Computed values

PET-OMat-S (machine-learned potential) gives GeSc2Se2Te2 in I-4m2 (-2.4% biaxial strain in the (001) plane) an elastic strain energy of 14.44 meV/atom and an average in-plane normal stress (+ tensile, − compressive) of -3.887 GPa.
GGA-PBE gives phenacite-type Ge3N4 (+1% biaxial strain in the (0001) plane) (remark: doubtful) an elastic strain energy of 2.738 meV/atom.
MACE-MPA-0+D3(BJ) (machine-learned potential) predicts that cubic HgTe in F-43m, no. 216 (+2.4% uniaxial strain along [001], other dimensions held) has an elastic strain energy of 3.053 meV/atom and a uniaxial stress (tension positive) of 1.149 GPa.
GFN1-xTB (tight binding) predicts that trigonal GaAl2As3 in P3m1, no. 156 (+1.5% biaxial strain in the (0001) plane, other dimensions held) has an elastic strain energy of 4.538 meV/atom and an average in-plane normal stress (+ tensile, − compressive) of 2.066 GPa.
optB88-vdW predicts that Ge5Si in Imm2 (+1% biaxial strain in the (001) plane, other dimensions held) has an elastic strain energy of 2.010 meV/atom and an average in-plane normal stress (+ tensile, − compressive) of 1.384 GPa.
rVV10 gives tetragonal ordered In0.5Al0.5P in P-4m2, no. 115 (+2% biaxial strain in the (001) plane) an elastic strain energy of 5.774 meV/atom and an average in-plane normal stress (+ tensile, − compressive) of 1.915 GPa.
CHGNet 0.3.0 (machine-learned potential) gives Heusler LiAg2In (+2% uniaxial strain along [111], other dimensions held) an elastic strain energy of 1.212 meV/atom and a uniaxial stress (tension positive) of 1.065 GPa.
MACE-MPA-0 (machine-learned potential) predicts that alpha-Sr3P2O8 (+1.6% biaxial strain in the (0001) plane) has an elastic strain energy of 3.473 meV/atom and an average in-plane normal stress (+ tensile, − compressive) of 2.565 GPa.
GGA-PBEsol predicts that monoclinic Sr3Ge2As4 in P21/c, no. 14 (+2% biaxial strain in the (001) plane) has an elastic strain energy of 4.628 meV/atom and an average in-plane normal stress (+ tensile, − compressive) of 1.389 GPa.
GGA-PBE gives wurtzite AlAs (+1% biaxial strain in the (0001) plane) an elastic strain energy of 2.111 meV/atom and an average in-plane normal stress (+ tensile, − compressive) of 1.475 GPa.
PET-OMat-S+D3(BJ) (machine-learned potential) predicts that rhombohedral In6WO12 in R-3, no. 148 (+1.5% biaxial strain in the (0001) plane) has an elastic strain energy of 4.086 meV/atom and an average in-plane normal stress (+ tensile, − compressive) of 3.361 GPa.
GGA-PBE gives orthorhombic Ba2CaHf3O9 in Amm2, no. 38 (+2.4% uniaxial strain along [100]) an elastic strain energy of 6.510 meV/atom and a uniaxial stress (tension positive) of 5.983 GPa.